DFT results

- near-interface V_O for SiO₂ on the polar c-plane faces of 4H-SiC, 0.9 Å into the amorphous SiO2 from interface 1, the Si face, (0001), of 4H-SiC against SiO2, total charge 0, reaction: Si-Si + H2 → Si-H + H-Si: r²SCAN+rVV10 + transition-state theory with a kT/h prefactor (remark: one path at one site in one model; may include a change elsewhere in the stack; not checked against measurements) log10(kf/s⁻¹) with zero-point energy correction at 125 °C -5.5, log10(kf/s⁻¹) with zero-point energy correction at 400 °C 2.3, log10 kr (s⁻¹, ZPE-corrected, T = 125 °C) -14.7, log10 kr (s⁻¹, ZPE-corrected, T = 400 °C) -3.2